DFT results

With r2SCAN, we obtain for Ta8SbS (P4mm) a net moment of 0.00 μB/atom.